Calculated properties

Al₃O₂SY₉ [P3̄m1]
functional: LDA
density of states within about 0.4 eV of the Fermi level: 0.613 states/eV per atom

Ag₂AsS₃SeZn [Cm], Cm atomic arrangement with 50% mixed pairs
functional: WC
density of states within about 0.4 eV of the Fermi level: 0.218 states/eV per atom

Au8InSn2 [C2/m]
functional: HSE06
density of states within about 0.4 eV of the Fermi level: 0.271 states/eV per atom

Si [Pm3̄m], input structure in space group R3̄m
functional: r2SCAN
density of states within about 0.4 eV of the Fermi level: 0.417 states/eV per atom

BeHgPbSe₄ [Ama2]
functional: LDA
density of states within about 0.4 eV of the Fermi level: 0.417 states/eV per atom

Ga₇Pd₃ [Im3̄m]
functional: HSE06
remark: doubtful
density of states within about 0.4 eV of the Fermi level: 0.184 states/eV per atom

Pt3ZrTeSe7 [P3m1], at 2 GPa
functional: r²SCAN+D3(BJ)
density of states within about 0.4 eV of the Fermi level: 0.269 states/eV per atom

Rh4AuMg3 [I41/amd]
functional: PBEsol
density of states within about 0.4 eV of the Fermi level: 0.849 states/eV per atom
energy relative to the P4/mmm order: -8.582 meV/atom

FeMnSi₂Y [F222], F222 ordering
functional: r2SCAN
density of states within about 0.4 eV of the Fermi level: 0.516 states/eV per atom
spin polarisation near the Fermi level: -27.99 %
largest spin moment on one atom: 2.556 μB

BaLa₅Te₈ [I4̄]
functional: LDA
density of states within about 0.4 eV of the Fermi level: 0.780 states/eV per atom

KRhAu3C6N6 [P312]
functional: PBEsol
density of states within about 0.4 eV of the Fermi level: 0.276 states/eV per atom
spin polarisation near the Fermi level: 29.65 %
largest spin moment on one atom: 0.417 μB

NiO₄V [P2/c], [010] axis strained uniaxially by -0.75%
functional: PBEsol
density of states within about 0.4 eV of the Fermi level: 0.439 states/eV per atom
spin polarisation near the Fermi level: 33.43 %
largest spin moment on one atom: 0.588 μB
energy relative to the unstrained cell: 0.403 meV/atom
uniaxial stress, positive in tension: -1.782 GPa

4Hb-S₂Ta, +3% uniaxial deformation along [11̄00], cell otherwise fixed
functional: rMGGAC
density of states within about 0.4 eV of the Fermi level: 0.528 states/eV per atom

Al₇Co₂Nb₂Ta [Cm], [010] axis strained uniaxially by +1.5%
functional: MS2
density of states within about 0.4 eV of the Fermi level: 0.624 states/eV per atom

NbNi₂ [P6₃/mmc], -1% isotropic strain within the (0001) plane
functional: r2SCAN
density of states within about 0.4 eV of the Fermi level: 1.287 states/eV per atom
energy relative to the unstrained cell: 3.689 meV/atom
mean in-plane stress, positive in tension: -4.391 GPa

CuS [P3m1]
functional: r2SCAN
density of states within about 0.4 eV of the Fermi level: 0.781 states/eV per atom